Within HSE06 ΔSCF on r2SCAN+rVV10 geometries, a surface Al atom (bonded to 4 O, and to O of the adsorbate; 1.8 Å below the adsorbate-free surface's top heavy atom) beside intact adsorbed BuPO3H2 on amorphous Al2O3 with a surface OH density of 7.2 nm⁻² (at a coverage of 0.45/nm²) (remark: its lab check passed, but had no case like this; one small patch, and a learned potential made the glass; the surface is metastable, as it has a lower form) is found to have an Al 2p3/2 CLS relative to the substrate component of 0.65 eV.
Within PBEsol ΔSCF on r2SCAN+rVV10 geometries, an Al atom (in C4H10AlO; bonded to O and C, and to 2 O of the surface) of the adsorbed product of the step O-H* + AlMe2(OiPr) → O-AlMe(OiPr)* + CH4 on amorphous Ta2O5 with a surface OH density of 4.7 nm⁻² (at a coverage of 0.79/nm²) (remark: not checked against measurements; one small patch, and a learned potential made the glass; the surface is metastable, as it has a lower form; the product may have lower forms) is found to have a ΔBE(Al 2p3/2) vs. Al bonded to O and 2 C in AlMe2(OiPr) gas of -1.32 eV.
Within PBEsol ΔSCF on r2SCAN+rVV10 geometries, an Al atom (in C2H6Al; bonded to 2 C, and to 2 O of the surface) of reacted AlMe3 (split into C2H6Al (on O) and CH3 (on Zn)) on hydroxylated wz-ZnO(0001) (5.6 μ-OH nm⁻²) (at a coverage of 0.92/nm²) (remark: not checked against measurements; the slab has an unscreened polarization field; other products may be lower) is found to have an Al 2p3/2 binding energy shift relative to Al bonded to 3 C in gas-phase trimethylaluminum of -3.27 eV.